{"compound": "substitutional Co on the Rh site at the Σ3 (112)[1-10] symmetric tilt grain boundary of CsCl-type RhAl", "system": "one solute atom per 0.87 nm²", "method": "RPBE", "remark": "not checked against measurements", "solute binding energy at the most stable site relative to a substitutional site in bulk RhAl, negative if bound [eV]": -0.05}